Relaxed structures from a DFT study of Ga on Si's site next to a vacancy of Si in Si (Fd-3m)

They can include metastable forms and reference structures, such as a clean host or a free molecule. Learned potentials proposed many of the starting structures, and made any amorphous part.

A periodic cell (GaSi254, net moment 1 μB), relaxed in DD-r2SCAN (8.5% exact exchange):
255
Lattice="-10.8755 10.8755 10.8755 10.8755 -10.8755 10.8755 10.8755 10.8755 -10.8755" pbc="T T T"
Si 10.829 8.137 -8.136
Si 9.482 6.782 -6.781
Si 14.866 6.774 -6.774
Si 12.235 9.485 -6.832
Si 9.516 12.228 -6.805
Si 10.862 5.433 -5.433
Si 16.298 5.444 -5.444
Si 13.558 8.15 -5.417
Si 8.139 8.156 -5.43
Si 4.077 4.075 -4.075
Si 9.509 4.074 -4.073
Si 14.95 4.078 -4.077
Si 6.787 6.796 -4.071
Si 12.21 6.795 -4.061
Si 4.075 9.518 -4.074
Si 9.519 9.512 -4.09
Si 6.795 12.234 -4.084
Si 4.078 15.003 -4.03
Si 5.441 2.716 -2.715
Si 10.88 2.72 -2.72
Si 16.31 2.719 -2.719
Si 2.716 5.433 -2.716
Si 8.152 5.438 -2.716
Si 13.591 5.44 -2.719
Si 5.431 8.157 -2.713
Si 10.861 8.158 -2.708
Si 2.719 10.88 -2.714
Si 8.159 10.877 -2.727
Si 5.437 13.595 -2.723
Si 2.728 16.395 -2.639
Si 9.525 1.361 -1.36
Si 14.951 1.36 -1.36
Si 20.367 1.371 -1.371
Si 1.358 4.07 -1.358
Si 6.798 4.077 -1.357
Si 12.236 4.081 -1.358
Si 4.074 6.794 -1.355
Si 9.507 6.798 -1.351
Si 1.36 9.517 -1.356
Si 6.799 9.517 -1.362
Si 4.078 12.24 -1.357
Si 6.789 14.954 -1.371
Si 4.091 1.348 -1.347
Si 1.365 14.976 -1.345
Si 5.472 0.008 -0.008
Si 10.884 0 0
Si 16.308 0.001 0
Si 21.714 0.014 -0.014
Si 2.719 2.703 -0.003
Si 8.17 2.725 -0.005
Si 13.596 2.722 0.002
Si 19.02 2.726 -0.002
Si 5.436 5.433 0.002
Si 10.879 5.444 0.001
Si 2.718 8.156 0.005
Si 8.151 8.157 0.006
Si 5.44 10.879 -0.002
Si 2.72 13.603 0.005
Si 0.008 16.338 0.008
Si 5.432 16.315 -0.011
Si 1.383 1.3 1.338
Si 9.526 -1.358 1.359
Si 14.95 -1.359 1.36
Si 20.379 -1.36 1.361
Si 6.815 1.359 1.352
Si 12.239 1.364 1.363
Si 17.664 1.363 1.36
Si -1.347 4.059 1.356
Si 4.077 4.066 1.355
Si 9.525 4.085 1.362
Si 14.953 4.084 1.362
Si 1.357 6.793 1.36
Si 6.795 6.794 1.363
Si 12.237 6.804 1.361
Si 4.083 9.516 1.36
Si 9.514 9.517 1.361
Si 1.356 12.237 1.357
Si 6.798 12.239 1.358
Si -1.356 14.966 1.364
Si 4.075 14.965 1.365
Si 1.359 17.708 1.391
Si 2.743 -0.24 2.515
Si 10.883 -2.717 2.717
Si 16.307 -2.719 2.72
Si 8.19 0.028 2.716
Si 13.596 0.009 2.728
Si 19.021 0 2.717
Si 0.022 2.683 2.709
Si 5.434 2.692 2.703
Si 10.893 2.737 2.725
Si 16.309 2.725 2.724
Si -2.71 5.426 2.719
Si 2.721 5.429 2.712
Si 8.154 5.431 2.722
Si 13.599 5.448 2.723
Si -0.003 8.154 2.719
Si 5.442 8.156 2.723
Si 10.873 8.157 2.722
Si 2.719 10.877 2.713
Si 8.157 10.878 2.72
Si -0.015 13.584 2.718
Si 5.436 13.6 2.716
Si 2.682 16.293 2.726
Ga 5.568 -2.859 2.859
Si 4.071 1.223 3.946
Si 9.514 -4.071 4.071
Si 14.95 -4.08 4.08
Si 12.238 -1.356 4.082
Si 17.663 -1.359 4.079
Si 6.828 -1.279 4.091
Si 9.538 1.38 4.079
Si 14.95 1.379 4.096
Si -4.08 4.081 4.084
Si 1.366 4.056 4.063
Si 6.79 4.062 4.072
Si 12.245 4.096 4.09
Si -1.36 6.791 4.081
Si 4.081 6.791 4.072
Si 9.516 6.796 4.085
Si -4.08 9.513 4.082
Si 1.362 9.515 4.072
Si 6.803 9.517 4.085
Si 12.232 9.516 4.083
Si -1.369 12.227 4.078
Si 4.076 12.238 4.074
Si 1.334 14.937 4.081
Si 10.871 -5.433 5.434
Si 16.309 -5.439 5.44
Si 8.159 -2.705 5.429
Si 13.593 -2.719 5.441
Si 0.008 -0.007 5.414
Si 5.432 0.012 5.436
Si 10.882 0.009 5.442
Si 16.307 0.002 5.439
Si 2.728 2.64 5.357
Si -2.718 2.717 5.433
Si 8.159 2.721 5.438
Si -5.437 5.447 5.449
Si 0.006 5.423 5.428
Si 5.438 5.427 5.429
Si -2.721 8.154 5.445
Si 2.724 8.153 5.428
Si 8.165 8.157 5.45
Si -5.439 10.874 5.443
Si 0.003 10.875 5.432
Si 5.434 10.877 5.433
Si -2.723 13.592 5.438
Si 2.716 13.594 5.436
Si 13.598 2.752 5.469
Si 10.882 5.448 5.453
Si 4.078 4.03 6.748
Si 9.511 -6.792 6.792
Si 6.791 -4.068 6.783
Si 12.233 -4.08 6.799
Si 4.075 -1.365 6.787
Si 9.522 -1.355 6.799
Si 1.365 1.346 6.775
Si 6.789 1.372 6.797
Si 12.239 1.371 6.807
Si -1.358 4.075 6.792
Si 9.517 4.084 6.801
Si -4.086 6.804 6.814
Si 1.369 6.787 6.78
Si 6.795 6.793 6.795
Si 12.242 6.813 6.82
Si -6.798 9.521 6.81
Si -1.35 9.514 6.792
Si 4.077 9.515 6.792
Si 9.529 9.52 6.817
Si -4.077 12.233 6.799
Si 1.36 12.234 6.795
Si 6.79 12.24 6.789
Si 8.15 -5.43 8.147
Si 2.72 -0.004 8.149
Si 0.005 2.712 8.142
Si 2.722 5.407 8.124
Si 0.017 8.151 8.139
Si 8.144 10.879 8.15
Si 10.867 -8.153 8.154
Si 5.436 -2.715 8.152
Si 10.877 -2.719 8.159
Si 8.154 0.005 8.15
Si 5.437 2.724 8.157
Si 10.881 2.734 8.164
Si -2.716 5.438 8.155
Si 8.158 5.443 8.159
Si -5.442 8.173 8.184
Si 5.434 8.152 8.151
Si 10.897 8.167 8.193
Si -8.156 10.879 8.173
Si -2.705 10.881 8.151
Si 2.72 10.874 8.154
Si 6.79 -6.788 9.511
Si 4.076 -4.073 9.514
Si 9.514 -4.08 9.513
Si 1.356 -1.356 9.514
Si 6.798 -1.358 9.512
Si -1.36 1.362 9.509
Si 4.078 1.357 9.511
Si 9.516 1.366 9.514
Si 1.363 4.069 9.505
Si 6.795 4.085 9.517
Si -1.337 6.797 9.496
Si 4.075 6.78 9.497
Si 9.516 6.805 9.523
Si -4.061 9.525 9.517
Si 1.363 9.513 9.512
Si 6.789 9.516 9.513
Si -9.493 9.539 9.576
Si -6.804 6.93 9.653
Si -2.686 8.16 10.848
Si 5.434 -5.433 10.874
Si 10.875 -5.443 10.873
Si 2.719 -2.713 10.874
Si 8.157 -2.72 10.873
Si -0.003 0.002 10.874
Si 5.44 0.002 10.873
Si 10.872 0.002 10.874
Si -2.721 2.726 10.871
Si 2.719 2.714 10.872
Si 8.159 2.727 10.875
Si 0.007 5.434 10.867
Si 5.432 5.437 10.874
Si 2.72 8.148 10.867
Si 8.146 8.159 10.876
Si -8.132 8.361 11.116
Si 6.803 -4.084 12.235
Si 4.083 -1.359 12.235
Si 9.514 -1.361 12.234
Si 1.36 1.356 12.234
Si 6.799 1.363 12.235
Si -1.353 4.077 12.231
Si 4.075 4.075 12.234
Si -4.047 6.785 12.155
Si 1.362 6.794 12.232
Si 6.788 6.797 12.235
Si 5.442 -2.722 13.596
Si 2.718 -0.004 13.596
Si 8.151 -0.005 13.594
Si 0.002 2.717 13.595
Si 5.431 2.713 13.595
Si -2.717 5.447 13.58
Si 2.718 5.435 13.595
Si 8.14 5.431 13.595
Si -4.084 4.093 14.944
Si 4.08 -4.072 14.961
Si -1.361 1.363 14.956
Si 4.074 1.355 14.958
Si 1.358 4.077 14.956
Si 6.787 4.071 14.955
Si 2.721 -2.712 16.322
Si -0.001 0.003 16.319
Si -2.726 2.729 16.306
Si 2.716 2.717 16.318
Si 1.358 1.359 17.682

A periodic cell (GaSi254, charge -1, net moment 2 μB), relaxed in DD-r2SCAN (8.5% exact exchange):
255
Lattice="-10.8755 10.8755 10.8755 10.8755 -10.8755 10.8755 10.8755 10.8755 -10.8755" pbc="T T T"
Si 9.516 9.517 -9.517
Si 10.881 8.161 -8.156
Si 8.156 10.877 -8.158
Si 9.525 6.804 -6.795
Si 6.798 9.516 -6.797
Si 5.442 5.437 -5.438
Si 10.881 5.441 -5.433
Si 8.161 8.158 -5.435
Si 9.52 4.08 -4.076
Si 14.952 4.092 -4.064
Si 6.8 6.797 -4.077
Si 12.239 6.8 -4.07
Si 9.523 9.515 -4.072
Si 6.79 12.237 -4.088
Si 5.442 2.718 -2.719
Si 10.881 2.724 -2.715
Si 16.316 2.725 -2.718
Si 8.162 5.441 -2.715
Si 13.603 5.464 -2.692
Si 5.438 8.156 -2.719
Si 10.892 8.164 -2.704
Si 8.146 10.876 -2.732
Si 5.435 13.597 -2.724
Si 2.717 16.299 -2.709
Si 9.525 1.361 -1.352
Si 14.955 1.363 -1.36
Si 6.8 4.079 -1.359
Si 12.239 4.087 -1.356
Si 4.077 6.795 -1.361
Si 9.526 6.799 -1.357
Si 6.798 9.515 -1.36
Si 4.078 12.235 -1.361
Si 9.502 12.232 -1.377
Si 1.357 14.944 -1.352
Si 5.438 0 -0.001
Si 10.881 0 0.005
Si 16.313 0.001 -0.001
Si 2.717 2.719 -0.003
Si 8.161 2.721 0.002
Si 13.598 2.724 0.002
Si 5.438 5.437 0
Si 10.892 5.452 0.008
Si 2.717 8.156 -0.001
Si 8.161 8.157 0.001
Si 5.438 10.875 -0.001
Si 10.86 10.871 -0.035
Si 2.718 13.588 0.005
Si -0.003 16.308 0.002
Si 12.268 6.829 1.344
Si 4.077 -1.359 1.36
Si 9.516 -1.361 1.361
Si 14.953 -1.36 1.36
Si 1.354 1.363 1.359
Si 6.798 1.359 1.359
Si 12.238 1.362 1.361
Si 17.672 1.363 1.358
Si 4.077 4.077 1.359
Si 9.523 4.084 1.359
Si 14.953 4.09 1.36
Si 1.355 6.797 1.358
Si 6.798 6.796 1.359
Si 4.077 9.516 1.36
Si 9.525 9.515 1.359
Si 1.356 12.231 1.361
Si 6.799 12.234 1.359
Si 4.078 14.953 1.361
Si 1.359 17.671 1.359
Si 5.438 -2.72 2.72
Si 10.874 -2.722 2.721
Si 16.313 -2.721 2.719
Si 2.716 0.002 2.719
Si 8.156 -0.002 2.721
Si 13.591 0 2.721
Si -0.009 2.727 2.716
Si 5.432 2.713 2.719
Si 10.876 2.721 2.721
Si 16.31 2.724 2.715
Si 2.716 5.438 2.718
Si 8.146 5.424 2.72
Si 13.593 5.452 2.72
Si 10.86 8.122 2.715
Si -0.007 8.159 2.715
Si 5.438 8.155 2.719
Si 2.718 10.877 2.721
Si 8.161 10.871 2.715
Si -0.003 13.593 2.721
Si 5.44 13.594 2.721
Si -2.706 16.323 2.72
Si 2.72 16.313 2.721
Si 4.079 -4.079 4.082
Si 9.517 -4.083 4.082
Si 1.362 -1.358 4.081
Si 6.797 -1.361 4.082
Si 12.23 -1.36 4.083
Si -1.36 1.361 4.078
Si 4.076 1.355 4.081
Si 9.515 1.359 4.08
Si 14.951 1.362 4.075
Si 1.357 4.078 4.078
Si 6.789 4.068 4.08
Si 12.238 4.083 4.075
Si -1.369 6.8 4.074
Si 4.078 6.795 4.078
Si 9.502 6.779 4.076
Si 12.234 9.428 4.079
Si 1.356 9.517 4.075
Si 6.799 9.516 4.078
Si -1.366 12.231 4.075
Si 4.078 12.239 4.083
Si -4.061 14.967 4.076
Si 1.359 14.954 4.08
Si 5.441 -5.437 5.444
Si 2.722 -2.717 5.444
Si 8.155 -2.723 5.444
Si 13.592 -2.722 5.438
Si 0 0.002 5.44
Si 5.435 -0.004 5.444
Si 10.867 -0.003 5.446
Si 16.308 0 5.432
Si -2.724 2.724 5.431
Si 2.716 2.717 5.44
Si 8.152 2.712 5.443
Si 13.592 2.72 5.437
Si -0.006 5.441 5.431
Si 5.435 5.432 5.441
Si 10.873 5.432 5.44
Si -2.734 8.164 5.42
Si 2.718 8.161 5.432
Si 8.157 8.151 5.437
Si -0.003 10.877 5.437
Si 5.44 10.877 5.438
Si 10.895 10.85 5.417
Si -2.714 13.596 5.44
Si 2.721 13.602 5.446
Si 13.598 8.121 5.452
Si -5.404 10.871 5.452
Si 6.79 -4.073 6.81
Si 12.231 -4.083 6.796
Si 4.077 -1.359 6.81
Si 9.501 -1.358 6.812
Si 14.952 -1.361 6.796
Si 1.362 1.356 6.803
Si 6.793 1.354 6.806
Si 12.232 1.359 6.798
Si -1.362 4.08 6.793
Si 4.078 4.07 6.804
Si 9.513 4.073 6.799
Si 14.954 4.084 6.79
Si -4.082 6.799 6.787
Si 1.357 6.804 6.787
Si 6.796 6.794 6.798
Si 12.237 6.779 6.811
Si -1.367 9.515 6.79
Si 4.078 9.517 6.796
Si 9.521 9.514 6.792
Si -4.061 12.232 6.811
Si 1.359 12.236 6.797
Si 6.801 12.238 6.796
Si 2.717 5.447 8.143
Si 8.156 -5.438 8.156
Si 13.594 -5.442 8.153
Si 5.433 -2.715 8.179
Si 10.869 -2.723 8.158
Si 2.718 0 8.171
Si 8.129 -0.01 8.184
Si 13.592 -0.002 8.157
Si -0.003 2.721 8.152
Si 5.429 2.701 8.171
Si 10.87 2.712 8.161
Si -2.723 5.441 8.151
Si 8.153 5.431 8.16
Si -5.439 8.157 8.151
Si -0.003 8.158 8.151
Si 5.437 8.156 8.157
Si 10.876 8.151 8.156
Si -8.153 10.871 8.152
Si -2.706 10.876 8.167
Si 2.719 10.877 8.157
Si 8.159 10.874 8.153
Si 9.517 -9.513 9.512
Si 6.79 -6.785 9.522
Si 12.231 -6.799 9.511
Si 9.503 -4.073 9.522
Si 1.393 -1.375 9.549
Si 12.231 -1.361 9.516
Si 4.093 1.325 9.549
Si 9.507 1.354 9.52
Si -4.08 4.079 9.513
Si 1.361 4.091 9.498
Si 6.794 4.068 9.519
Si -6.797 6.796 9.514
Si -1.361 6.797 9.513
Si 4.078 6.795 9.515
Si 9.514 6.794 9.517
Si -4.078 9.515 9.514
Si 1.359 9.516 9.514
Si 6.798 9.516 9.515
Si -6.798 12.234 9.514
Si 4.057 -4.027 9.568
Si 6.744 -1.339 9.569
Si 2.723 2.733 10.841
Si 10.874 -10.874 10.873
Si 8.155 -8.151 10.872
Si 5.433 -5.415 10.88
Si 10.869 -5.437 10.872
Si 8.133 -2.715 10.88
Si 10.869 -0.005 10.878
Si -2.719 2.718 10.871
Si 8.141 2.701 10.883
Si -5.438 5.437 10.875
Si 0 5.437 10.871
Si 5.436 5.432 10.877
Si -8.157 8.155 10.874
Si -2.72 8.156 10.875
Si 2.718 8.155 10.875
Si 8.156 8.156 10.876
Si 2.804 -2.61 10.985
Si 5.326 -0.087 10.987
Si 1.359 1.359 12.147
Si 9.501 -6.783 12.237
Si 9.503 -1.359 12.235
Si 6.764 1.325 12.22
Si -1.355 4.073 12.233
Si 4.078 4.069 12.234
Si 9.509 4.07 12.234
Si -4.077 6.795 12.236
Si 1.359 6.794 12.235
Si 6.797 6.795 12.235
Si 6.744 -4.026 12.256
Si 5.326 -2.607 13.507
Si 8.129 -5.411 13.585
Si 8.141 0 13.595
Si 0.02 2.698 13.57
Si 5.472 2.733 13.59
Si -2.716 5.434 13.594
Si 2.722 5.433 13.591
Ga 2.655 0.063 13.658
Si 6.793 -6.789 14.949
Si 4.093 -4.045 14.919
Si 6.763 -1.375 14.92
Si -1.341 1.348 14.943
Si 1.37 4.059 14.943
Si 4.166 1.359 14.954
Si -4.074 4.076 14.957
Si 4.078 6.794 14.954
Si 5.429 -5.423 16.296
Si -2.706 2.71 16.305
Si 2.743 2.698 16.293
Si 0.007 5.424 16.305
Si 4.078 -1.361 17.663
Si 1.37 1.348 17.654
Si -1.358 4.076 17.67
Si 4.079 4.073 17.668
Si 0.007 2.71 19.019
Si 1.359 -1.36 20.389
